First-principles data

We ran DFT-r2SCAN on Ta2VN3 (space group P-6) and found that its density ρ is 11.75 g/cm^3, its average nearest-neighbour interatomic distance is 2.053 Å, its cell length a is 5.114 Å, its lattice constant c is 2.839 Å and its average V-site bond length (6 nearest neighbors) is 2.097 Å.

Experimentally, Ag (Fm-3m) has a density of 10520 kg/m³ (293 K, 99.9% purity). We ran DFT-r2SCAN on elemental silver (Ag) (space group R$\bar{3}$m, no. 166) and found that its density ρ is 10.36 g/cm^3, its average nearest-neighbour interatomic distance is 2.884 Å, its cell length a is 2.884 Å, its lattice constant c is 21.60 Å and its average Ag-site bond length (12 nearest neighbors) is 2.902 Å.